First-principles data

an adlayer of NO on Al-terminated NiAl(100), 1.0 nm² cell / optB88-vdW//rev-vdW-DF2 (remark: not checked against measurements) / mean adsorption energy (per adsorbate, negative for favorable adsorption) at a surface density of 1.0 nm⁻² -4.13 eV / mean adsorption energy (per adsorbate, negative for favorable adsorption) at a surface density of 3.0 nm⁻² -3.99 eV / mean adsorption energy (per adsorbate, negative for favorable adsorption) at a surface density of 6.0 nm⁻² -3.91 eV